When SrCuAgAs2 (P4/nmm) is calculated with DFT-r2SCAN, the real part ε_1 of the complex permittivity for 633 nm light is 7.1 and the ε″(633 nm) is 2.9. We ran DFT-r2SCAN on CaIn6Pt4 (I-42m) and found that its Ca 3d PDOS at E_F (states/eV/Ca atom) is 0.36, its Pt 5d PDOS at E_F (states/eV/Pt atom) is 0.21, its In 5s PDOS at E_F (states/eV/In atom) is 0.055 and its In 5p PDOS at E_F (states/eV/In atom) is 0.51. When AgPrSn (P63mc) is calculated with DFT-r2SCAN, the CIE L* is 78, the a* coordinate in CIELAB color space is 0.00, the b* coordinate in CIELAB colour space is 7 and the colour coordinate C* (CIELAB) is 7. We ran DFT-r2SCAN on Al4Cu2Ni (I4/mmm) and found that its unscreened Drude plasma energy is 6.59 eV, its lowest principal unscreened plasma frequency is 6.51 eV, its lowest plasmon frequency is 16.49 eV, its α_s (opaque sample) is 36 %, its light transmittance τ_v of a 10 nm layer is 14 % and its width of the energy range where the principal components of Re ε differ in sign is 0.00 eV. We ran DFT-r2SCAN on AgPd8Te2 (Cm) and found that its enthalpy of formation is -0.18 eV atom⁻¹. When CsRb2CeF6 (P21/c) is calculated with r2SCAN+U, the electron effective mass is 0.58 mₑ. When GaHf4P (P4/mcc) is calculated with DFT-r2SCAN, the N(E_F) is 0.36 per eV per atom. We ran DFT-HSE06 on K3O8OsSr3 (R-3m) and found that its theoretical bandgap energy is 1.21 eV.